Simulation summary

Ge₂SbGaTe₅ [P3m1], +1.5% biaxial strain in the (0001) plane; rev-vdW-DF2; lattice constant a 4.258 Å; lattice constant c 16.47 Å; density 6.259 g/cm³; mean distance to the nearest neighbour 2.943 Å; shortest distance from Ga to its first shell of neighbours 2.805 Å; longest distance from Ga to its first shell of neighbours 3.102 Å